## InAuZr in P42/mmc, No. 131
optB86b-vdW results
calculated band-gap energy: 0.00 eV

## AuUCsS3 in Cmcm, No. 63
DFT-PBEsol results
calculated band-gap energy: 0.00 eV